r2SCAN+rVV10 predicts that the reaction SiH3CH3(g) → SiH2CH3* + H* (dissociative adsorption; SiH2CH3 goes to the Ge atom and H to the Si atom) at the two atoms of one dimer (bare Si and bare Ge) on otherwise H-terminated Si(001)-(2×1) (A = 2.36 nm² per surface cell) has a R(Si-Ge) in the transition-state geometry, new bond of 2.80 angstrom, a R(H-Si) in the transition-state geometry, new bond of 1.57 angstrom, a d(Si–H) at the TS (bond cleaved) of 1.80 angstrom and a minimum possible magnitude of the imaginary frequency at the saddle point of 142 cm^-1.